First-principles data

PtNiSi2 (P4mm) / RPBE / formation enthalpy: -0.44 eV atom⁻¹
Ni2GeSi (P21/m) / DFT-PBE (remark: doubtful: it includes the strain energy of another functional's geometry) / formation enthalpy: -0.38 eV atom⁻¹